Formula & Symmetry & Functional & Result \\
\hline
La2(SO4)3 & C2/c & r2SCAN & hole mass (at 22° from the normal to the ab plane) 7.2 m_e; hole mass (at 6° from [10−1]) 10 m_e \\
KNa3Al4Ge4O16 & P21 & r2SCAN & hole mass (along b) 11 m_e; hole mass (along c) 14 m_e; hole mass (normal to the bc plane) 25 m_e \\
triclinic SrY$_{2}$Si$_{3}$O$_{10}$ & No. 2 & r2SCAN & hole mass (at 3° from b) 3.2 m_e; hole mass (at 26° from the normal to the ab plane) 23 m_e; hole mass (at 26° from a) 30 m_e \\
2D layered perovskite Cs$_{3}$Sb$_{2}$I$_{9}$ & - & r2SCAN+rVV10 & hole mass (in the ab plane) 1.5 m_e; hole mass (along c) 0.45 m_e \\